Computed values

With LDA on r2SCAN+rVV10 geometries, we obtain for substitutional Y_Hf defect at the (010) 180° domain wall of Pca2_1 HfO<sub>2</sub> (with the tetragonal pattern kept and the polar layers in register, at +1% biaxial strain across the polar axis, charge -1, defect at (0, 0, 0) of the non-polar parent's cell, one defect per 53 Å² of wall) (remark: not checked against measurements; uncorrected for its images' field, which can attract the wall) a defect–domain-wall binding energy (positive = attractive) of 0.023 eV and an energy difference between the two domains (absolute value) of 0.000 eV. Calculations on an Mg_Al + V_N complex at the (11-20)-plane 180° domain wall in wurtzite AlN (the armchair inversion boundary, charge +2, defect at (0.333, 0.667, 0) and (-0.333, 0.333, 0) of the non-polar parent's cell, one defect per 107 Å² of wall) with r2SCAN on r2SCAN+rVV10 geometries (remark: not checked against measurements; uncorrected for its images' field, which can attract the wall) yield a defect–domain-wall binding energy (positive = attractive) of 0.296 eV and an energy difference between the two domains (absolute value) of 0.000 eV.